As measured, AuIn2 (Fm-3m) has a density of 10.3 g/cm³. We ran r2SCAN on tetragonal AuIn$_{2}$ [No. 140] and found that its density is 10.62 g/cm3, its average nearest-neighbour interatomic distance is 2.930 Å, its unit cell dimension a is 6.793 Å, its cell parameter along the c axis is 5.780 Å and its Au-site bond length averaged over the 10 nearest neighbours is 2.938 Å.